DFT (r2SCAN) predicts that MgBeNH [P3m1] (face: (0 0 1)) has an elongation of the equilibrium morphology of 1, an energy of formation for a particle 5 nanometres in size of -0.666 eV atom⁻¹ and a {0001} Wulff area fraction of 0.0 %. DFT (r2SCAN) predicts that tantalum nitride (Ta3N5) [Cmcm] has an elongation of the equilibrium morphology of 1.07, an equilibrium morphology flatness of 1.06, a surface area fraction of the dominant form on the equilibrium crystal shape of 43 %, an average surface energy γ_avg of the Wulff particle of 1.31 J m⁻², an energy of formation for a particle 5 nanometres in size of -1.130 eV atom⁻¹ and an equilibrium crystal shape (ECS) sphericity Ψ of 0.87. DFT (r2SCAN) predicts that PrNi2Bi2 [P4/nmm] has an elongation of the equilibrium morphology of 1.14, an equilibrium morphology flatness of 1, a surface area fraction of the dominant form on the equilibrium crystal shape of 42 %, an average surface energy γ_avg of the Wulff particle of 0.71 J m⁻², an energy of formation for a particle 5 nanometres in size of -0.249 eV atom⁻¹ and an equilibrium crystal shape (ECS) sphericity Ψ of 0.96. DFT (r2SCAN) predicts that SmZnPO [R-3m] has an elongation of the equilibrium morphology of 1, an equilibrium morphology flatness of 1.36, a surface area fraction of the dominant form on the equilibrium crystal shape of 68 %, an average surface energy γ_avg of the Wulff particle of 0.64 J m⁻², an energy of formation for a particle 5 nanometres in size of -1.966 eV atom⁻¹ and an equilibrium crystal shape (ECS) sphericity Ψ of 0.83. r2SCAN+rVV10 gives cesium europium bromide (Cs2EuBr4) [I4/mmm] an elongation of the equilibrium morphology of 1, an equilibrium morphology flatness of 1.28, a surface area fraction of the dominant form on the equilibrium crystal shape of 48 %, an average surface energy γ_avg of the Wulff particle of 0.18 J m⁻², an energy of formation for a particle 5 nanometres in size of -2.081 eV atom⁻¹ and a {001} Wulff area fraction of 41 %.